Calculated properties

* Zn₂K₃O₄ in C2/c, No. 15: r2SCAN meta-GGA principal EFG component Vzz at the Zn site -2.59 ×10²¹ V/m², EFG asymmetry parameter η at the Zn site 0.61, abs(CQ) for Zn 7.64 MHz, highest ν_NQR(Zn) 2.16 MHz
* MnSb₄O₁₂ in P1, No. 1: r2SCAN+U principal EFG component Vzz at the Mn site 2.09 ×10²¹ V/m², EFG asymmetry parameter η at the Mn site 0.98, abs(CQ) for Mn 16.7 MHz, highest ν_NQR(Mn) 4.43 MHz
* sidorenkite (Na₃MnCO₇P): r2SCAN+U principal EFG component Vzz at the Mn site 2.85 ×10²¹ V/m², EFG asymmetry parameter η at the Mn site 0.15, abs(CQ) for Mn 22.7 MHz, highest ν_NQR(Mn) 6.78 MHz, principal EFG component Vzz at the C site 3.09 ×10²¹ V/m², EFG asymmetry parameter η at the C site 0.03
* SrMg2RhZn in P4/mmm: r2SCAN meta-GGA principal EFG component Vzz at the Sr site -0.42 ×10²¹ V/m², EFG asymmetry parameter η at the Sr site 0.00, abs(CQ) for Sr 3.09 MHz, highest ν_NQR(Sr) 0.514 MHz, principal EFG component Vzz at the Mg site -3.37 ×10²¹ V/m², EFG asymmetry parameter η at the Mg site 0.14
* ZrGaSr₂S₅ in Cmc2₁, No. 36: r2SCAN meta-GGA principal EFG component Vzz at the Ga site -6.11 ×10²¹ V/m², EFG asymmetry parameter η at the Ga site 0.93, abs(CQ) for Ga 25.3 MHz, highest ν_NQR(Ga) 14.3 MHz, principal EFG component Vzz at the Zr site 3.93 ×10²¹ V/m², EFG asymmetry parameter η at the Zr site 0.71
* Bi₂CaF₁₁ in Ibam, No. 72: r2SCAN meta-GGA principal EFG component Vzz at the Ca site 1.41 ×10²¹ V/m², EFG asymmetry parameter η at the Ca site 0.22, abs(CQ) for Ca 1.39 MHz, highest ν_NQR(Ca) 0.297 MHz, principal EFG component Vzz at the Bi site 23.9 ×10²¹ V/m², EFG asymmetry parameter η at the Bi site 0.20
* SnInMgY in Pmmm, No. 47: r2SCAN meta-GGA principal EFG component Vzz at the In site -14.2 ×10²¹ V/m², EFG asymmetry parameter η at the In site 0.63, abs(CQ) for In 266 MHz, highest ν_NQR(In) 42.8 MHz, principal EFG component Vzz at the Sn site 18.2 ×10²¹ V/m², EFG asymmetry parameter η at the Sn site 0.60
* MgNiO2 in R-3m: r2SCAN+U principal EFG component Vzz at the Mg site 0.172 ×10²¹ V/m², EFG asymmetry parameter η at the Mg site 0.00, abs(CQ) for Mg 0.826 MHz, highest ν_NQR(Mg) 0.248 MHz, principal EFG component Vzz at the Ni site 0.103 ×10²¹ V/m², EFG asymmetry parameter η at the Ni site 0.00